Simulation summary

When Na1 Rh1 S2 in #166 is calculated with r²SCAN+D3(BJ)-ATM, the mean electron mass is 0.40 m_e.
When strontium monoaluminate (SrAl₂O₄) in #62 is calculated with MGGAC, the mean electron mass is 0.67 m_e.
We ran PBEsol on Ba4 O5 Zn1 in #79 and found that its mean electron mass is 0.39 m_e.
When Ca1 Cl4 Cu2 in #111 is calculated with GFN1-xTB (tight binding), the mean electron mass is 0.46 m_e.
When Hg3 Pb1 Te4 in #215 is calculated with HSE06, the mean electron mass is 0.20 m_e.
When C8 Pb1 Si7 in #160 is calculated with mTASK, the mean electron mass is 0.50 m_e.
When LuAuOS in Cmme is calculated with PBEsol (remark: doubtful: the gap is so narrow that the bands may be inverted), the mean electron mass is 0.59 m_e.
When CsRbKIrBr6 in F-43m is calculated with rev-vdW-DF2, the mean electron mass is 0.59 m_e.
When Ag2 In2 Se5 Te1 Zr2 in #6 is calculated with AM05, the mean electron mass is 0.86 m_e.
We ran mBJ on MgHg3S4 in I-42m and found that its mean electron mass is 0.20 m_e.
We ran PBEsol+D3 on K2PbGeBr6 in R3 and found that its mean electron mass is 0.81 m_e.
We ran PBEsol on Au2 Cl1 Cs4 H1 in #10 (remark: doubtful) and found that its mean electron mass is 0.52 m_e.
When Br4 Cs1 I2 In2 Y1 in #1 is calculated with LDA, the mean electron mass is 0.47 m_e.
When Ca4AsSe2Cl in I4/mmm is calculated with r2SCAN (remark: doubtful), the mean electron mass is 0.42 m_e.
We ran r2SCAN on Ba1 Mg1 O2 in #129 and found that its mean electron mass is 0.52 m_e.
We ran PBEsol on Hg1 Mg1 S4 Zn2 in #115 and found that its mean electron mass is 0.16 m_e.